PBEsol run on trigonal ordered HgS₀.₅Te₀.₅ in #156 finished: volumetric mass density = 7.770 g/cm3, a = 4.382 Å, lattice parameter c = 7.209 Å, average nearest-neighbor distance at the 4-coordinate Hg site = 2.695 Å
GW (G₀W₀@PBE) run on trigonal MgBe₂P₂ in #164, lattice fixed to that of MgBe₂As₂ finished: calculated bandgap = 1.60 eV
PBEsol run on Sr2GaMnO5F in Pmmm, +4.5% shear strain between [100] and [001] (remark: not the ground state; doubtful) finished: N(E) within ~0.2 eV of EF = 0.092 states/eV per atom, DOS spin polarization near EF = 83.95 %
PBEsol run on orthorhombic YAlO₃ finished: hole eff. mass (directional harmonic avg.) = 0.985 m0